Simulation summary

the Mo(110) surface reaction step Zn(C$_{2}$H$_{5}$)(s) + MoO$_{2}$Br$_{2}$(s) → Zn(C$_{2}$H$_{5}$)Br(s) + MoO$_{2}$Br(s), with (s) denoting an adsorbed surface species was studied in harmonic transition-state theory on rev-vdW-DF2 (remark: this method missed its lab check on barriers; only an estimate, as no saddle converged; a reactant or product has no intact minimum), where its log10 of the forward rate constant in s⁻¹ at 200 °C, per site at unit coverages equals -1.3, its log10 of the forward rate constant in s⁻¹ at 300 °C, per site at unit coverages equals 1.0 and its log10 of the forward rate constant in s⁻¹ at 400 °C, per site at unit coverages equals 2.7.
One impact of a neutral 25 eV Ar atom on initially bare Cu(111), after adding 9.1 Cl per nm² (incident along the normal, aimed at a point 0.1 Å from the middle of the widest gap between the top atoms, on a line that passes 0.09 Å from Cu 0.5 Å below the top and 1.39 Å from Cu 2.5 Å below the top, slab at 0 K, depths below the host's highest atom, negative above it) was studied in r2SCAN molecular dynamics (remark: one trajectory, not a mean), where its depth z of the projectile 46.6 fs into the simulation equals -1.19 angstrom, its depth z of the projectile 62.5 fs into the simulation equals -1.79 angstrom, its depth z of the projectile 79.1 fs into the simulation equals -2.44 angstrom, its depth z of the projectile 95.2 fs into the simulation equals -3.09 angstrom and its depth z of the projectile 111.1 fs into the simulation equals -3.74 angstrom.
Within HSE06 ΔSCF on r2SCAN+rVV10 geometries, a Cl atom (bonded to Ta; Cl-Ta 2.44 Å) of intact adsorbed TaCl5 on clean α-Al$_{2}$O$_{3}$(0001) (coverage = 0.73/nm2) (remark: its lab check passed, but had no case like this) is found to have a binding energy E$_{b}$ of the chlorine 2p3/2 level with respect to the vacuum level of the surface without adsorbates (calibrated to one measured line) of 202.87 eV.
An O atom (bonded to 1 In and 3 Zn; 3.81 Å from the defect) at an O vacancy holding one H (charge +1; as H on metal; the missing O was bonded to 1 In, 1 Ga and 1 Zn; nearest metals In at 1.8 Å, Zn at 2.5 Å, Ga at 2.6 Å, In at 3.2 Å and Zn at 3.4 Å) in amorphous In-Ga-Zn-O (In:Ga:Zn = 1:1:4) was studied in LAK on r2SCAN geometries (remark: such values missed their lab check; a learned potential made the glass; the sign means little, as η is near 1), where its ¹⁷O QCC (C_Q) equals -2.38 MHz.
Within r2SCAN on r2SCAN+rVV10 geometries, a surface Ru atom (bonded to H and 9 Ru, and to B of the adsorbate; 1.2 Å below the adsorbate-free surface's top heavy atom) beside intact adsorbed B2H6 on Ru(0001), with a quarter layer of O in hcp hollows (2×2) (coverage 0.99 per nm²) (remark: at best metastable, as a reacted form is lower) is found to have a net Bader charge of the ruthenium atom in the ground state of 0.01 e and a Bader charge of Ru with the core hole (hole charge included) of -0.27 e.
Within PBE0-D3(BJ)//ωB97X-D3(BJ), dissociative ionization of gaseous NbCl$_{5}$(AsH$_{3}$) to NbCl$_{5}$⁺ + AsH$_{3}$ + 2e⁻ by electron impact (remark: not checked against measurements) is found to have a thermochemical threshold at 0 K of 10.51 eV.
Within a collision-limit estimate on ωB97M(2)//PBE0-D3(BJ), the gas-phase reaction SF → S + F (remark: not checked against measurements) is found to have a log₁₀ of the upper-bound high-pressure-limit rate coefficient in s⁻¹ at 200 °C of -23.2, a log₁₀ of the upper-bound high-pressure-limit rate coefficient in s⁻¹ at 300 °C of -16.4 and a log₁₀ of the upper-bound high-pressure-limit rate coefficient in s⁻¹ at 400 °C of -11.7.
Within ωB97M-V//ωB97X-D3(BJ), the prereaction complex for the ligand exchange Ir(CH2CHCH2)(CO)3(g) + AlCl3(g) → IrCl(CO)3(g) + Al(CH2CHCH2)Cl2(g) (singlet) (remark: not checked against measurements) is found to have a ΔH_298 with respect to the isolated reactants of -111.4 kJ mol⁻¹.
The reaction O-Hf(C5H5)(NMe2)2* + H → O-Hf(C5H5)(NMe2)* + HNMe2 (ligand's removal by a hydrogen atom; following O-H* + HfCp(NMe2)3 → O-Hf(C5H5)(NMe2)2* + HNMe2; the grafted Hf is bonded to one O of the surface) on α-cristobalite SiO$_{2}$(101) with single silanols (one OH per surface Si) at 4.9 per nm² (1.63 nm² supercell) was studied in HSE06-D3(BJ)//r2SCAN+rVV10 (remark: not checked against measurements; the surface has already gained unpaired spins), where its activation energy from the adsorbed state equals 0.19 eV.
Within scalar-relativistic r2SCAN, a pair of neutral B and N atoms in vacuum (lowest state identified, negative values mean the nitrogen end is negative) is found to have a permanent dipole moment (PDM) at R = 0.6 Å of -0.01 D, a permanent dipole moment (PDM) at R = 0.7 Å of 0.32 D, a permanent dipole moment (PDM) at R = 0.8 Å of 0.33 D, a permanent dipole moment (PDM) at R = 0.9 Å of -0.10 D, a permanent dipole moment (PDM) at R = 1 Å of -0.83 D and a permanent dipole moment (PDM) at R = 1.1 Å of -1.34 D.
polar orthorhombic (Pca21) HfO2 with Sr on 3.12% of the cation sites and compensating vacancies on 1.56% of the O sites ((001) film at 0% biaxial strain, one quasi-random Hf31SrO63 cell, lowest unconstrained path found for polarization reversal in 32 formula units) was studied in HSE06 on r2SCAN+rVV10 geometries, where its computed electronic band gap (at the transition state) equals 5.34 eV.
Within B3LYP-D4/C-PCM, the first intermediate in the aqueous oxidation of the Ga-P bond of Ga(OH)2(H2O)-PH2 (a cluster model of GaP) by H2O2 with H3O⁺ (3 further explicit waters, etchant at 1 mol/L, its parts already together, multistep oxidation; at this point: with the bond whole and no new group other than water on the metal after the oxidant has split) is found to have a Ga–P_LG distance (LG: leaving group) of 2.403 angstrom.